{"compound": "bimolecular surface reaction of Zn(C2H5) and RuOF4 adsorbates to Zn(C2H5)F and RuOF3 adsorbates on the (0001) face of ruthenium", "method": "RPBE//rev-vdW-DF2", "remark": "this method puts whole depositions too far uphill", "Δ_rE for separately adsorbed species [eV]": -0.36}
{"compound": "the reaction Ni(tmeda)Cl2* + Al(C2H5)2* → Ni(tmeda)Cl* + Al(C2H5)2Cl* on Al/Ni-terminated NiAl(110)", "system": "tmeda: tetramethylethylenediamine", "method": "optB88-vdW//rev-vdW-DF2", "remark": "this method puts whole depositions too far uphill", "Δ_rE for separately adsorbed species [eV]": -1.14}